Calculations on Sc3Fe7Ga2 [R-3m] with r2SCAN yield a states at the Fermi level per eV per atom of its element (Sc 3d) of 0.33, a states at the Fermi level per eV per atom of its element (Fe 3d) of 0.60, a states at the Fermi level per eV per atom of its element (Ga 4s) of 0.027 and a states at the Fermi level per eV per atom of its element (Ga 4p) of 0.31.
With r2SCAN, we obtain for La2RuIr3Ge4 [P-4m2] a states at the Fermi level per eV per atom of its element (La 5d) of 0.59, a states at the Fermi level per eV per atom of its element (La 4f) of 0.081, a states at the Fermi level per eV per atom of its element (Ru 4d) of 0.46, a states at the Fermi level per eV per atom of its element (Ir 5d) of 0.40, a states at the Fermi level per eV per atom of its element (Ge 4s) of 0.037 and a states at the Fermi level per eV per atom of its element (Ge 4p) of 0.33.
With r2SCAN+rVV10, we obtain for UScPo3 [Cmcm] a states at the Fermi level per eV per atom of its element (U 6d) of 0.064, a states at the Fermi level per eV per atom of its element (U 5f) of 0.24, a states at the Fermi level per eV per atom of its element (Sc 3d) of 0.11 and a states at the Fermi level per eV per atom of its element (Po 6p) of 0.022.
Calculations on Sc8C3OSe3 [R-3m] with r2SCAN yield a states at the Fermi level per eV per atom of its element (Sc 3d) of 0.65, a states at the Fermi level per eV per atom of its element (C 2p) of 0.056, a states at the Fermi level per eV per atom of its element (O 2p) of 0.014 and a states at the Fermi level per eV per atom of its element (Se 4p) of 0.055.
With r2SCAN, we obtain for NiTi3S6 [R-3] a states at the Fermi level per eV per atom of its element (Ni 3d) of 0.82, a states at the Fermi level per eV per atom of its element (Ti 3d) of 0.87 and a states at the Fermi level per eV per atom of its element (S 3p) of 0.10.
Calculations on MnNi2 [C2/m] with r2SCAN yield a states at the Fermi level per eV per atom of its element (Mn 3d) of 0.23 and a states at the Fermi level per eV per atom of its element (Ni 3d) of 0.46.
With r2SCAN, we obtain for InTi3N2 [P6_3/mmc] a states at the Fermi level per eV per atom of its element (In 5s) of 0.007, a states at the Fermi level per eV per atom of its element (In 5p) of 0.089, a states at the Fermi level per eV per atom of its element (Ti 3d) of 0.95 and a states at the Fermi level per eV per atom of its element (N 2p) of 0.11.
With r2SCAN, we obtain for Sr3CaZn [C2/m] a states at the Fermi level per eV per atom of its element (Sr 4d) of 0.78, a states at the Fermi level per eV per atom of its element (Ca 3d) of 0.53 and a states at the Fermi level per eV per atom of its element (Zn 3d) of 0.005.
Calculations on HfRh5Zn4 [P4/mmm] with r2SCAN yield a states at the Fermi level per eV per atom of its element (Hf 5d) of 0.24, a states at the Fermi level per eV per atom of its element (Rh 4d) of 0.49 and a states at the Fermi level per eV per atom of its element (Zn 3d) of 0.016.
Calculations on Sr5In2Sn [I4/mcm] with r2SCAN yield a states at the Fermi level per eV per atom of its element (Sr 4d) of 0.52, a states at the Fermi level per eV per atom of its element (In 5s) of 0.013, a states at the Fermi level per eV per atom of its element (In 5p) of 0.85, a states at the Fermi level per eV per atom of its element (Sn 5s) of 0.009 and a states at the Fermi level per eV per atom of its element (Sn 5p) of 0.32.
Calculations on ScCo3Zn9 [C2/m] with r2SCAN yield a states at the Fermi level per eV per atom of its element (Sc 3d) of 1.13, a states at the Fermi level per eV per atom of its element (Co 3d) of 0.75 and a states at the Fermi level per eV per atom of its element (Zn 3d) of 0.010.
With r2SCAN+rVV10, we obtain for PdInBi [Cmcm] a states at the Fermi level per eV per atom of its element (Pd 4d) of 0.20, a states at the Fermi level per eV per atom of its element (In 5s) of 0.061, a states at the Fermi level per eV per atom of its element (In 5p) of 0.27, a states at the Fermi level per eV per atom of its element (Bi 6s) of 0.025 and a states at the Fermi level per eV per atom of its element (Bi 6p) of 0.53.
Calculations on La2Rh3Cu7 [P2/m] with r2SCAN yield a states at the Fermi level per eV per atom of its element (La 5d) of 0.35, a states at the Fermi level per eV per atom of its element (La 4f) of 0.044, a states at the Fermi level per eV per atom of its element (Rh 4d) of 0.56 and a states at the Fermi level per eV per atom of its element (Cu 3d) of 0.097.
With r2SCAN, we obtain for BaAg2Zn [R3m] a states at the Fermi level per eV per atom of its element (Ba 5d) of 0.82, a states at the Fermi level per eV per atom of its element (Ag 4d) of 0.037 and a states at the Fermi level per eV per atom of its element (Zn 3d) of 0.005.
With r2SCAN, we obtain for SC16 GaAs [Pa-3] a states at the Fermi level per eV per atom of its element (Ga 4s) of 0.00, a states at the Fermi level per eV per atom of its element (Ga 4p) of 0.001, a states at the Fermi level per eV per atom of its element (As 4s) of 0.00 and a states at the Fermi level per eV per atom of its element (As 4p) of 0.003.
Calculations on CsYbS2 [R-3m] with r2SCAN+rVV10 yield a states at the Fermi level per eV per atom of its element (Yb 5d) of 0.006, a states at the Fermi level per eV per atom of its element (Yb 4f) of 1.25 and a states at the Fermi level per eV per atom of its element (S 3p) of 0.18.
With r2SCAN, we obtain for Ca3Ru2Ga9 [Immm] a states at the Fermi level per eV per atom of its element (Ca 3d) of 0.38, a states at the Fermi level per eV per atom of its element (Ru 4d) of 1.19, a states at the Fermi level per eV per atom of its element (Ga 4s) of 0.039 and a states at the Fermi level per eV per atom of its element (Ga 4p) of 0.34.
With r2SCAN, we obtain for Y-124 (Ba2YCu4O8) a states at the Fermi level per eV per atom of its element (Ba 5d) of 0.012, a states at the Fermi level per eV per atom of its element (Y 4d) of 0.005, a states at the Fermi level per eV per atom of its element (Cu 3d) of 0.25 and a states at the Fermi level per eV per atom of its element (O 2p) of 0.13.
With r2SCAN+rVV10, we obtain for Sn4As6P [Cc] a states at the Fermi level per eV per atom of its element (Sn 5s) of 0.14, a states at the Fermi level per eV per atom of its element (Sn 5p) of 0.17, a states at the Fermi level per eV per atom of its element (As 4s) of 0.042, a states at the Fermi level per eV per atom of its element (As 4p) of 0.22 and a states at the Fermi level per eV per atom of its element (P 3p) of 0.041.
Calculations on SrPd2As [Pnma] with r2SCAN yield a states at the Fermi level per eV per atom of its element (Sr 4d) of 0.24, a states at the Fermi level per eV per atom of its element (Pd 4d) of 0.36, a states at the Fermi level per eV per atom of its element (As 4s) of 0.037 and a states at the Fermi level per eV per atom of its element (As 4p) of 0.62.
Calculations on GdYPt2Ga4 [Amm2] with r2SCAN yield a states at the Fermi level per eV per atom of its element (Gd 5d) of 0.57, a states at the Fermi level per eV per atom of its element (Gd 4f) of 0.028, a states at the Fermi level per eV per atom of its element (Y 4d) of 0.57, a states at the Fermi level per eV per atom of its element (Pt 5d) of 0.17, a states at the Fermi level per eV per atom of its element (Ga 4s) of 0.024 and a states at the Fermi level per eV per atom of its element (Ga 4p) of 0.24.
With r2SCAN, we obtain for Hf2Nb2C3 [C2/m] a states at the Fermi level per eV per atom of its element (Hf 5d) of 0.25, a states at the Fermi level per eV per atom of its element (Nb 4d) of 0.63 and a states at the Fermi level per eV per atom of its element (C 2p) of 0.085.
Calculations on GdCo2B2 [I4/mmm] with r2SCAN yield a states at the Fermi level per eV per atom of its element (Gd 5d) of 0.45, a states at the Fermi level per eV per atom of its element (Gd 4f) of 0.034, a states at the Fermi level per eV per atom of its element (Co 3d) of 0.39 and a states at the Fermi level per eV per atom of its element (B 2p) of 0.15.
With r2SCAN+rVV10, we obtain for PrYbSe3 [Cmcm] a states at the Fermi level per eV per atom of its element (Pr 5d) of 0.015, a states at the Fermi level per eV per atom of its element (Yb 5d) of 0.018, a states at the Fermi level per eV per atom of its element (Yb 4f) of 1.11 and a states at the Fermi level per eV per atom of its element (Se 4p) of 0.11.